1. Sr3PtIn3Sn2 (#189): r2SCAN meta-GGA ΔEf -0.72 eV/atom
2. CoNi2Al4 (C2/m): MACE-MPA-0 (machine-learned potential) ΔEf -0.48 eV/atom
3. KMoPO5Cl (100) surface (#129), 12.9-Å-thick slab: DFT-LDA magnetic moment per atom 0.11 μB per atom
4. NbAu2 (001) surface (#63), 9.6-Å-thick slab: DFT (PBEsol) (remark: doubtful: the cells may differ in a second way, such as a distortion that only some of them made, so their differences needn't come from the stated change) D(E) averaged from about 0.2 eV below to about 0.2 eV above EF 0.528 states/eV per atom
5. Lu5Sc3C6 (#1): DFT (PBEsol) bulk modulus 109 GPa
6. Cs3Au2I (P4/mmm), Zn substituting for Au, 12.5% Zn: TASK theoretical energy gap between occupied and unoccupied states 0.000 eV
7. Zr2Fe3Si (10-10) surface (#194), 12.8-Å-thick slab: MACE-MPA-0 (machine-learned potential) E_surf 2.35 J m-2
8. YO2 (#12): DFT-LDA theoretical Eg 3.80 eV